Simulation summary

the reaction MoCp(CO)(NO)* → MoCp(CO)* + NO* on Mo(321) was studied in rev-vdW-DF2 (remark: this method missed its lab check), where its forward activation barrier from the adsorbed reactant equals 0.48 eV.

A Ga atom (bonded to 4 O; 3.70 Å from the defect) at an O vacancy with one H 2.6 Å away (charge -1; as H on metal; the missing O was bonded to 1 Ga and 3 Zn; the metals nearest to the vacant site are Ga at 1.5 Å, Zn at 1.7 Å, Zn at 1.8 Å, Zn at 3.0 Å and Ga at 3.3 Å) in amorphous In-Ga-Zn oxide (In:Ga:Zn = 1:3:2) was studied in DFT-r2SCAN (remark: such values missed their lab check; a learned potential made the glass; metals trap two of the electrons, and in HSE06 such forms are almost never as stable as charge +1), where its ⁷¹Ga QCC (C_Q) equals -17.9 MHz and its EFG tensor asymmetry equals 0.81.